First-principles data

| Compound | Case | Method | Remark | ¹⁷O quadrupolar coupling constant C_Q [MHz] | η (EFG) |
|---|---|---|---|---|---|
| amorphous InGaZnO4 | O atom (bonded to 2 Ga and 1 Zn; to 1 In and 2 Ga without the defect; 2.56 Å from the defect) at an O vacancy holding two H (charge 0; as two H on metals; the missing O was bonded to 2 In and 1 Ga; nearest metals In at 2.0 Å, Ga at 2.0 Å, In at 2.9 Å, Ga at 3.6 Å and Ga at 3.9 Å) | DFT (r2SCAN) | such values missed their lab check; a learned potential made the glass; includes a lasting rearrangement of the glass | 5.53 | 0.70 |